We ran r²SCAN+U+rVV10 on Pb2Mn3O8 [R-3m, no. 166] (orbitals: Mn O Pb) and found that its relative Pb-p weight at the valence band edge of the isolated layer is 0.00 %, its Mn s-projected share of the lowest unoccupied states of the isolated monolayer is 0.00 %, its Mn d character at the conduction band minimum of the free-standing monolayer is 51 %, its O s-projected share of the lowest unoccupied states of the isolated monolayer is 5 %, its O p contribution to the monolayer conduction band minimum is 32 % and its Pb s-projected share of the lowest unoccupied states of the isolated monolayer is 0.00 %.